Computed values

Q: What does HSE06-D3(BJ)//r2SCAN+rVV10 give for tetrakis(dimethylamido)hafnium adsorbed on a full inhibitor layer of 3-hexyne (bound by hexyne + H* → C6H11*; 2.8 per nm²) on OH-terminated wz-CoO(0001), 5.7 bridge-bonded OH per nm², a model for cobalt's native oxide (1.40 nm² cell) (remark: not checked against measurements)?
A: The non-dissociative adsorption energy (negative if bound) is -0.60 eV.